## Ru (0001), bare, reaction Ru(dmbd)(CO)3 → C9H9O3Ru* + H* (by C-H scission; Ru(dmbd)(CO)3 = tricarbonyl(2,3-dimethylbutadiene)ruthenium), 1.01 nm² supercell
rev-vdW-DF2//r2SCAN+rVV10 results
remark: not checked against measurements; other bonds change too
ΔE, separated reactants → adsorbed products, annealed surface: -4.11 eV

## Mo(110) with 3.6×10¹⁴ F/cm² on its terrace, etch step *MoO2F + *F → MoO2F2(g) (the Mo is an adatom, and takes F from the terrace), 1.12 nm² surface cell
rev-vdW-DF2//r2SCAN+rVV10 results
remark: not checked against measurements; the initial surface has a lower form
ΔE_r for forming the separated products: 4.00 eV
E_rxn to the adsorbed product state: 0.18 eV
ΔE_reaction (product adsorbed, most stable form found): -0.07 eV